Na$_4$ZnAs$_2$ in R-3m by DD-RSH-CAM → calculated band gap 1.57 eV
KZn2BO3Br2 in No. 155 by PBEsol+U → electron effective mass 0.43 electron masses